amorphous InGaZnO4, O atom (bonded to 3 In; 3.21 Å from the defect) at an O vacancy (charge 0; the missing O was bonded to 2 In and 1 Ga; nearest metals In at 1.4 Å, Ga at 1.7 Å, In at 2.2 Å, Ga at 3.7 Å and Ga at 3.7 Å); HSE06 on r2SCAN geometries (remark: such values missed their lab check; a learned potential made the glass); ¹⁷O quadrupole coupling C_Q (eQV_zz/h): 5.04 MHz
CH₃C(CH₃)N adsorbate on Mo(110); rev-vdW-DF2 (remark: this method missed its lab check); formation energy w.r.t. CH₄(g) + NH₃(g) + H₂(g): 0.67 eV
methylated amorphous SiO₂ as a model for SiOCH, with 2.8 Si–CH₃ nm⁻² and 1.4 OH nm⁻², reaction Ru(acac)2(CO)2 → Ru(acac)2(CO)* + CO (Ru(acac)2(CO)2 = bis(acetylacetonato)dicarbonylruthenium), at a gas pressure of 10 Pa, in a 1.45 nm² simulation cell; transition-state theory on HSE06-D3(BJ)//r2SCAN+rVV10 (remark: r2SCAN+rVV10 missed its lab check on sticking probabilities; one patch of a glass that a learned potential made; the slab may have a lower form; with estimated vibrations); base-10 logarithm of the unimolecular rate constant from the adsorbed state in s⁻¹ at 250 °C: -3.3
monoclinic hafnia, V_O–Ti_Hf center, charge -2, spin 1, on the O site with 4 Hf at a mean 2.20 Å, about C1 symmetry, nucleus: Ti with 6 O at 2.13 to 2.29 Å, part of the defect and with the most spin; r2SCAN on HSE06 geometries; spin-up minus spin-down electron count in the atom's Voronoi cell: 1.514 electrons
an O dangling bond (backed by one Hf) near the interface of amorphous HfO2 on monolayer WSe2, 1.3 Å into the amorphous HfO2 from interface 1; HSE06+D3(BJ) (remark: one site in one model); net spin moment, q = +1: 0.00 μ_B; d(O–Se), shortest bond of the O atom, q = +1: 1.722 angstrom; net atomic charge on the O atom from IAO population analysis, charge state +1: -0.78 e
atomic C on Ru(0001); rev-vdW-DF2; shortest interfacial C–Ru bond, adsorbate C to surface Ru: 1.92 angstrom
Si(110) with one H on every top Si atom after H→Br exchange of 4.8 per nm², 1.25 nm² supercell; r2SCAN+rVV10 (remark: this method missed its lab check on level shifts); valence band maximum of the slab's upper half relative to vacuum: -5.53 eV; conduction band minimum of the slab's upper half relative to vacuum: -4.33 eV
Ca3Ag2Al7 (R-3m), r2SCAN structure; PBEsol + Boltzmann transport with a constant relaxation time (remark: the same calculation in r2SCAN missed its lab check on Hall coefficients for a constant mean free path; the mean Hall coefficient's sign depends on the scattering that is assumed); normal Hall coefficient at 295 K (low field along a, negative for n-type conduction): -0.851 ×10⁻¹⁰ m³/C; normal Hall coefficient at 295 K in a weak magnetic field parallel to c (negative for n-type conduction): 1.68 ×10⁻¹⁰ m³/C; ordinary Hall effect (OHE) coefficient averaged over orientations at 295 K (weak field, negative for electrons): -0.008 ×10⁻¹⁰ m³/C